compound & space group & system & functional & remark & result \\
\hline
CaScAu4 & P4/mmm & (110) surface, 10.1 Å film & r2SCAN & - & density of states within about 0.2 eV of the Fermi energy 0.544 states/eV per atom \\
Sc$_{4}$Zr & I4/m & - & HSE06 & - & density of states within about 0.2 eV of the Fermi energy 1.000 states/eV per atom \\
Fe$_{7}$Co(110) & Fmmm & film thickness 5.9 Å & r2SCAN & - & density of states within about 0.2 eV of the Fermi energy 0.883 states/eV per atom; spin polarization ratio near the Fermi energy -65.15 %; maximum atom-resolved spin moment 3.065 μ_B \\
MnAu$_{2}$Zn(110) & Fm$\bar{3}$m & film thickness 6.6 Å & PBEsol & - & density of states within about 0.2 eV of the Fermi energy 0.410 states/eV per atom; spin polarization ratio near the Fermi energy -18.08 %; maximum atom-resolved spin moment 4.144 μ_B \\
NiSn$_{2}$(010) & Pnma & film thickness 4.0 Å & r²SCAN+rVV10 & doubtful & density of states within about 0.2 eV of the Fermi energy 0.732 states/eV per atom \\
UCoSn & P$\bar{6}$2m & - & PBEsol & - & density of states within about 0.2 eV of the Fermi energy 1.700 states/eV per atom; spin polarization ratio near the Fermi energy 75.89 %; maximum atom-resolved spin moment 1.761 μ_B \\
Ca$_{3}$AuIn$_{3}$Ge$_{2}$(10$\bar{1}$0) & P$\bar{6}$2m & film thickness 12.7 Å & optB88-vdW & - & density of states within about 0.2 eV of the Fermi energy 0.353 states/eV per atom \\
Mg$_{3}$RhCu$_{2}$(110) & P4/mmm & film thickness 4.4 Å & r²SCAN+SOC & - & density of states within about 0.2 eV of the Fermi energy 0.535 states/eV per atom \\
BaCuAlSi$_{2}$ & I$\bar{4}$m2 & - & r2SCAN & - & density of states within about 0.2 eV of the Fermi energy 0.208 states/eV per atom \\
LaPt2Ge & Cmcm & (001) surface, 12.5 Å film & r²SCAN+rVV10 & - & density of states within about 0.2 eV of the Fermi energy 0.448 states/eV per atom \\
RuPt$_{2}$Al$_{4}$ & R$\bar{3}$m & - & PBEsol & - & density of states within about 0.2 eV of the Fermi energy 0.267 states/eV per atom; VRH shear modulus G 89.62 GPa; polycrystalline Young's modulus (Hill) 230.1 GPa; elastic tensor component C$_{11}$ 307.0 GPa; elastic tensor component C$_{12}$ 118.4 GPa; elastic tensor component C$_{13}$ 111.3 GPa \\
cubic Zr2C & Fd-3m & (001) surface, 7.0 Å film & vdW-DF3-opt1 & - & density of states within about 0.2 eV of the Fermi energy 0.771 states/eV per atom \\
Ta$_{3}$VW$_{2}$(110) & P4/mmm & film thickness 9.0 Å & r2SCAN & - & density of states within about 0.2 eV of the Fermi energy 1.034 states/eV per atom \\
Ta$_{2}$InSe$_{2}$S$_{2}$ & Imm2 & - & LDA & - & density of states within about 0.2 eV of the Fermi energy 0.384 states/eV per atom \\
Ba2NiCu & R3m & (11-20) surface, 4.3 Å film & HISS & - & density of states within about 0.2 eV of the Fermi energy 0.780 states/eV per atom \\
Au$_{3}$Sn$_{2}$Bi$_{2}$(110) & C2/m & film thickness 4.0 Å & HISS & doubtful & density of states within about 0.2 eV of the Fermi energy 0.297 states/eV per atom \\
Ti$_{3}$In$_{3}$Al$_{2}$ & - & (10$\bar{1}$0) surface slab, thickness t ≈ 13 Å (ordered-cell indices), Rh substitution at the outermost Al sites & SOGGA & doubtful: the average over energy may be far from the value at the Fermi level itself, and can even change the other way & density of states within about 0.2 eV of the Fermi energy 0.802 states/eV per atom \\
Y$_{2}$PdAg(110) & P4/mmm & film thickness 9.9 Å & HSE06 & doubtful & density of states within about 0.2 eV of the Fermi energy 0.524 states/eV per atom \\
VMo$_{2}$B$_{2}$(101) & P4/mbm & film thickness 5.5 Å & r2SCAN & - & density of states within about 0.2 eV of the Fermi energy 0.515 states/eV per atom \\
SrInN & - & (100) surface slab, thickness t ≈ 10 Å (ordered-cell indices), Tl substitution at the outermost In sites & r2SCAN & - & density of states within about 0.2 eV of the Fermi energy 0.282 states/eV per atom \\
ScPt & - & (110) film, about 14 Å thick, with Ni for the outermost Pt & GAM & - & density of states within about 0.2 eV of the Fermi energy 0.723 states/eV per atom \\
VPt$_{8}$(110) & I4/mmm & film thickness 17.6 Å & r²SCAN+D3(BJ)-ATM+SOC & - & density of states within about 0.2 eV of the Fermi energy 1.032 states/eV per atom \\
MoCuAl$_{4}$(101) & P4/mmm & film thickness 10.1 Å & HSE06 & - & density of states within about 0.2 eV of the Fermi energy 0.472 states/eV per atom \\
Cu5Ge & C2/m & - & LDA & - & density of states within about 0.2 eV of the Fermi energy 0.296 states/eV per atom \\